When triclinic Sn2GeTeSe3 (P1, No. 1) (P1 configuration, 46% heteroatomic pairs) is calculated with BEEF-vdW (remark: doubtful: it includes the strain energy of another functional's geometry), the ΔEf is -0.24 eV atom⁻¹. When TiPt2S2Se4 (P-3m1) is calculated with vdW-DF-cx, the ΔEf is -0.71 eV atom⁻¹. When monoclinic Hg2TlAlCl4 (Cm, No. 8) is calculated with GGA-PBEsol, the ΔEf is -1.00 eV atom⁻¹. We ran GGA-PBEsol on monoclinic Zr3Ti2VPd2 (C2, No. 5) and found that its ΔEf is -0.27 eV atom⁻¹. We ran GGA-PBEsol on rhombohedral In4GaP4Bi (R3m, No. 160) and found that its ΔEf is -0.14 eV atom⁻¹. When tetragonal Ca3Sn2O7 (I4/mmm, No. 139) is calculated with GGA-PBEsol, the ΔEf is -2.32 eV atom⁻¹. We ran HSE on hexagonal NbMnAl (P63/mmc, No. 194) (ferromagnetic order) (remark: doubtful) and found that its ΔEf is -0.20 eV atom⁻¹. We ran r²SCAN+D3(BJ) on HfSn2S6 (P-31m) and found that its ΔEf is -0.95 eV atom⁻¹. When orthorhombic Co4Ni5Pt (Amm2, No. 38) is calculated with PET-OMat-S (machine-learned potential), the ΔEf is -0.03 eV atom⁻¹. We ran LDA on tetragonal In2GeTe4 (I-4m2, No. 119) (remark: doubtful: it includes the strain energy of another functional's geometry) and found that its ΔEf is -0.09 eV atom⁻¹. We ran HSE on cubic TaCu (Pm-3m, No. 221) (remark: doubtful: it includes the strain energy of another functional's geometry) and found that its ΔEf is 0.23 eV atom⁻¹. When Y3TiCo8 (R3m) is calculated with GGA-PBEsol, the ΔEf is -0.20 eV atom⁻¹. We ran vdW-DF2 on TiTa4Mn5 (P4/mmm) (remark: doubtful: it includes the strain energy of another functional's geometry) and found that its ΔEf is -0.22 eV atom⁻¹. We ran BEEF-vdW on Ti3NbMn4 (Pmmm) (remark: doubtful: it includes the strain energy of another functional's geometry) and found that its ΔEf is -0.24 eV atom⁻¹. When WAlO4 (Imm2) is calculated with r²SCAN, the ΔEf is -2.63 eV atom⁻¹. When K2TiBr4I2 (C2/m) is calculated with BEEF-vdW, the ΔEf is -1.53 eV atom⁻¹. When BiSbSeTe2 (R3m) is calculated with SCAN+rVV10, the ΔEf is -0.18 eV atom⁻¹. When monoclinic Ba2SrAl2As4 (C2/m, No. 12) is calculated with r²SCAN, the ΔEf is -1.16 eV atom⁻¹. We ran HSE06+D3(BJ) on VCl3 (C2/m) (remark: doubtful: it includes the strain energy of another functional's geometry) and found that its ΔEf is -1.70 eV atom⁻¹. In the lab, VCl3 (R-3) shows a formation enthalpy of -581 kJ/mol (298 K). When tetragonal Nb5W4Cr (P4/mmm, No. 123) is calculated with SevenNet-l3i5 (machine-learned potential), the ΔEf is -0.05 eV atom⁻¹. When cubic NbPt (Pm-3m, No. 221) is calculated with GGA-PBEsol, the ΔEf is -0.28 eV atom⁻¹. When orthorhombic Mo2Co5Ni (Amm2, No. 38) is calculated with HSE (remark: doubtful: it includes the strain energy of another functional's geometry), the ΔEf is 0.28 eV atom⁻¹. We ran GGA-PBEsol on monoclinic Ba2VO3 (C2/m, No. 12) and found that its ΔEf is -2.14 eV atom⁻¹. We ran rMS-RPBEl on orthorhombic Ti2Ni7 (Fmmm, No. 69) (remark: doubtful: it includes the strain energy of another functional's geometry) and found that its ΔEf is -0.33 eV atom⁻¹. We ran GGA-PBEsol on TiPtAl2 (P4/mmm) and found that its ΔEf is -0.71 eV atom⁻¹. When tetragonal Pb2SnZnTe4 (P4/mmm, No. 123) is calculated with GGA-PBEsol, the ΔEf is -0.23 eV atom⁻¹. When monoclinic BaAl4O7 (C2/c, No. 15) is calculated with WC (remark: doubtful: it includes the strain energy of another functional's geometry), the ΔEf is -3.08 eV atom⁻¹. When orthorhombic MgPbS2 (Pmc21, No. 26) is calculated with SCAN (remark: doubtful: it includes the strain energy of another functional's geometry), the ΔEf is -1.04 eV atom⁻¹. When trigonal Co3CuInSb (P3m1, No. 156) is calculated with N12, the ΔEf is -0.09 eV atom⁻¹. We ran HSE on monoclinic Nb2BiO6 (C2/m, No. 12) (remark: doubtful: it includes the strain energy of another functional's geometry) and found that its ΔEf is -2.23 eV atom⁻¹. When Pb4SnSe2Te3 (Imm2) is calculated with GAM (remark: doubtful: it includes the strain energy of another functional's geometry), the ΔEf is -0.28 eV atom⁻¹. When tetragonal AuHg2GaTe4 (I-42m, No. 121) is calculated with r²SCAN, the ΔEf is -0.23 eV atom⁻¹.